Computed values

crystal; case; functional; remark; result
neodymium- and tantalum-doped TiO₂ anatase (1 Nd and 1 Ta in place of titanium in 8 formula units); energetically preferred among sampled configurations, mechanically free, P1 structure; r2SCAN+rVV10; not checked against measurements; "Nd effective coordination number 5.8; largest Nd displacement magnitude u_max from ideal positions 0.16 Å; average length of the bonds to tantalum 1.971 Å; min. Ta bond length 1.920 Å; Ta effective coordination number 5.9; largest Ta displacement magnitude u_max from ideal positions 0.15 Å"
monoclinic P21/c ZrO₂ with 6.25% cation-site Nd doping and 1.56% of O sites vacant for charge compensation; fully relaxed, single Zr₃₀Nd₂O₆₃ SQS; r2SCAN+rVV10; -; "effective coordination number of neodymium 6.3; average bond distance of Nd to its bonded neighbors 2.322 Å; effective coordination number of zirconium 6.6; average bond distance of Zr to its bonded neighbors 2.142 Å; effective coordination number of oxygen 3.4; average bond distance of O to its bonded neighbors 2.148 Å"
antipolar Pbca-HfO₂ with 18.8% of the host cations replaced by neodymium and 4.69% of the oxygen sites left vacant to compensate; fully relaxed, single Hf₂₆Nd₆O₆₁ SQS; r2SCAN+rVV10; the antipolar phase is strongly distorted; "effective coordination number of neodymium 6.7; average bond distance of Nd to its bonded neighbors 2.364 Å; effective coordination number of hafnium 6.5; average bond distance of Hf to its bonded neighbors 2.131 Å; effective coordination number of oxygen 3.3; average bond distance of O to its bonded neighbors 2.156 Å"